Computed values

## CdFRaSb [P4/nmm], Vac_F^0, 32 atoms per supercell, pure elements as reference
PBEsol results
defect formation energy: 5.60 eV

## HfNb6Mo2, (001) film, about 9 Å thick (on the ordered crystal's own axes), with Ti for the outermost Nb
PBEsol+SOC results
work function: 3.48 eV

## Ti3Ru2 [P4/mmm]
MACE-MPA-0 (machine-learned potential) results
remark: without LO-TO splitting
top optical phonon: 330 cm-1

## Sc6GeTe5 [C2/m], (010) surface, 18.3 Å film
HSEsol results
remark: doubtful: it includes the strain energy of another functional's geometry
surface energy: 0.70 J/m2

## La2AgSi, (010) film, about 9 Å thick (on the ordered crystal's own axes), with Cu for the outermost Ag
HISS+SOC results
computed band gap: 0.00 eV

## MoN4TiV2 [P3m1], Va_V^0 (site 1 of 2), 32 atoms per supercell, pure elements as reference
PET-MAD-S 1.6 (machine-learned potential) results
defect formation energy: 3.93 eV

## GeMgRh4Zn2 [P4/mmm], Ga_Zn (site 2 of 2), 1 out of 8
PBEsol results
density of states within about 0.4 eV of the Fermi level: 0.300 states/eV per atom

## yttrium tetraboride (YB4) [P4/mbm], Mo_Y, 1 out of 8
r2SCAN+SOC results
density of states within about 0.4 eV of the Fermi level: 0.151 states/eV per atom